When the reaction SbH3(g) → SbH2* + H* (dissociative adsorption) at facing atoms of two dimer rows (bare Si and bare Si) on bare Si(001) slab with 2×1 surface periodicity (2.36 nm² cell) is calculated with HSE06-D3(BJ)//r2SCAN+rVV10 (remark: a state with two lone dangling bonds may have a lower, spin-polarized form; its k-points omit Γ, so the gap may be too wide), the calculated E_gap (thin slab, incl. surface states, products adsorbed) is 0.93 eV. When the etch step (*O)3GeF + HCl(g) → (*O)2GeClF + *OH (HCl breaking the Ge-O back bond; Ge in place of the reacting Si atom) on α-cristobalite SiO2(101) slab terminated by 4.9 single Si–OH groups per nm² of surface (1.63 nm² cell) is calculated with HSE06-D3(BJ)//r2SCAN+rVV10, the calculated energy gap Eg of the thin slab with its surface states prior to the reaction is 7.53 eV, the slab HOMO energy vs. vacuum before the reaction step is -9.20 eV, the energy of the lowest unoccupied state of the initial slab, referenced to vacuum is -1.67 eV, the calculated thin-slab energy gap at the reaction saddle point, taking surface states into account is 6.03 eV and the calculated electronic gap of the thin slab model with surface-bound products, counting surface states is 7.10 eV. When the etch step (*N)3Si(NH2) + HF(g) → (*N)3SiF + NH3(g) (HF replacing NH2, with a neighbouring group of the surface as the proton's relay) on amorphous Si3N4 substrate covered with NH2 at 4.3 per nm² and NH at 4.3 per nm² (at the Si that starts bonded to N at 1.72, N at 1.75, N at 1.77 and N at 1.77 Å, whose 1.72 Å bond breaks, 1.16 nm² cell) is calculated with HSE06-D3(BJ)//r2SCAN+rVV10 (remark: its edge-sharing tetrahedra may be unusually reactive; one patch of a glass that a learned potential made; one site of one small amorphous model; the surface is metastable, as it has a lower form), the calculated post-step slab gap (thin slab, incl. surface states, free of gaseous products) is 4.50 eV, the top of the slab's occupied states relative to vacuum at the end of the step, with any evolved gas removed is -5.36 eV and the bottom of the slab's unoccupied states relative to vacuum at the end of the step, with any evolved gas removed is -0.86 eV.